| formula | symmetry | case | functional | remark | E_vac − E_VBM [eV] |
|---|---|---|---|---|---|
| Ho2Cu(SO4)2(TeO3)2 (001) surface | P-1, #2 | top layer Ho, then O, from the bulk band edges | DFT-r2SCAN | 4f levels left out | 6.69 |
| AlSiP3 (010) surface | Pnma, #62 | top layer half a layer of P, then SiP, from the bulk band edges | DFT-r2SCAN | - | 5.19 |
| Sr7Hf(BO3)6 (10-11) surface | R-3, #148 | top layer Sr, then O, from the bulk band edges | DFT-HSE06 | - | 5.73 |
| ordered Mg0.5Zn0.5O (110) surface | Pna2_1, #33 | top layer ZnO, then MgO, from the bulk band edges | DFT-HSE06 | - | 6.88 |
| perovskite BaZrS3 (100) surface | Pnma, #62 | top layer 2 S, then Ba, from the bulk band edges | DFT-HSE06 | - | 6.73 |
| orthorhombic antiperovskite Ca3AsN (100) surface | - | top layer Ca, then CaAsN, from the bulk band edges | DFT-r2SCAN | - | 1.90 |
| Ag2Te4O11 (010) surface | P-1, #2 | top layer 2 O, then O, from the bulk band edges | DFT-HSE06 | - | 6.99 |